DFT results

At the rev-vdW-DF2 level, the CHC(O)O* fragmentation step giving CO2* + CH* on an Pt(111) slab (remark: not checked against measurements) shows a ΔEr (each adsorbed species calculated separately) of -1.06 eV. At the PBEsol on r2SCAN geometries level, the Sb primary knock-on atom (PKA) in antimony tritelluride (Sb2Te3) (tetradymite structure, 6-fold coordinated by Te, 140-atom supercell at 0 K, r2SCAN+rVV10 lattice constants, recoil ~3° from [0001] and 53° from a bond direction, impact parameter 2.2 Å with the Te atom 4.8 Å ahead, single trajectory at 4.38 eV recoil energy) (remark: not checked against measurements) shows an E_stored (relaxed defect configuration) of 0.98 eV. At the ωB97M-V/SMD//B3LYP-D4 level, the cleavage of the Si–Si bond in the Si cluster model SiH(OH)2-SiH3 by aqueous NH2O⁻ (3 extra explicit H2O, [etchant] = 1 M, associative pathway) (remark: this method missed its lab check) shows an overall free-energy barrier ΔG‡ (25 °C, largest climb from the reactants or any earlier minimum) of 32.0 kJ mol⁻¹ and a log10 of the Eyring rate constant per bond (s⁻¹) at 25 °C and 1 M etchant of 7.2. According to r²SCAN, Al at a Mo site of the coincidence interface joining the (110) face of tetragonal MoSi2 to the (0001) face of β-Si3N4 (one solute atom per 0.53 nm², with Si3N4 strained 3.1% and 2.8% to fit a 3:1 surface-cell match at 29.9° rotation) (remark: not checked against measurements; an idealized interface, with no sites tried inside the Si3N4; the fracture surfaces are metastable; may not be fully relaxed) has a fracture-surface segregation energy of a substitutional solute relative to bulk MoSi2, solute on the MoSi2 side (negative if bound) of -3.09 eV.